Calculated properties

Task: estimate the LDA result for InGaSSe (Cm, no. 8).
Answer: harmonic mean of the directional hole effective masses 0.286 mₑ

Task: estimate the LDA result for HfGeSi4N8 (R3m, no. 160).
Answer: harmonic mean of the directional hole effective masses 0.702 mₑ

Task: estimate the r²SCAN result for ZnHgSSe (P3m1, no. 156) (pressurized to 1 GPa).
Answer: harmonic mean of the directional hole effective masses 0.212 mₑ

Q: What does GGA-PBEsol give for weberite-type Y3TaO7 (C222_1, no. 20) (uniaxial strain ε = +1% along [010])?
A: The harmonic mean of the directional hole effective masses is 1.832 mₑ, the E_strained − E_unstrained is 0.906 meV per atom and the longitudinal stress in uniaxial tension (+) or compression (−) is 2.400 GPa.

Q: What does GGA-PBE give for Ge5Si9 (R3m, no. 160)?
A: The harmonic mean of the directional hole effective masses is 0.150 mₑ.

Task: estimate the rev-vdW-DF2 result for ordered W0.25Mo0.75Te2 (Pmm2, no. 25) (+1.6% (010) biaxial strain, out-of-plane dimension fixed).
Answer: harmonic mean of the directional hole effective masses 1.345 mₑ, E_strained − E_unstrained 5.940 meV per atom and average in-plane stress (tensile positive) 2.359 GPa

Task: estimate the GGA-PBEsol result for cubic Ba2BiTaO6 (uniaxial strain ε = +1% along [111]) (remark: doubtful).
Answer: harmonic mean of the directional hole effective masses 0.356 mₑ

Q: What does revPBE give for Ge4SnSiN8 (R3m) (+1% biaxial strain in the (0001) plane)?
A: The harmonic mean of the directional hole effective masses is 0.762 mₑ, the E_strained − E_unstrained is 3.326 meV per atom and the average in-plane stress (tensile positive) is 4.914 GPa.